[r²SCAN+DMFT at 600 K with a fixed double counting, paramagnetic, from the conductivity under 0.5 eV] Co2Al3 (No. 139): effective plasma frequency ω_p from the DMFT optical spectral weight below 0.5 eV = 3.77 eV
[r²SCANh] Zn4Te3S (No. 31): cell volume per atom = 26.1 A^3/atom
[r²SCAN] Ti3Co2Cu2Sb4 (R3m) (remark: the magnetic order is undecided): largest atomic magnetic moment = 0.17 μB, volume magnetization μ_0M = 0.02 T, absolute spin polarisation at the Fermi level = 69 %, energy of the lowest non-ferromagnetic order relative to the ferromagnetic state = 0.0 meV per magnetic atom
[r²SCAN] CsErO2 (I-42d): crystallographic density D_x = 5.98 g/cc, energy relative to competing phases = 56 meV/atom
[r²SCAN] BaPd5 (No. 191): K_0 = 112 GPa
[LDA] Pd2Zn (I4/mmm): cell volume per atom = 13.5 A^3/atom
[r²SCAN] VFeSb (No. 216): enthalpy of formation = -0.11 eV per atom
[PBE0, of the electrons alone, at long wavelengths] beryllium chloride (No. 198): birefringence = 0.000, index of refraction (n) = 1.669 [expt.: BeCl2 (phase not stated): refractive index = 1.719 (293 K)]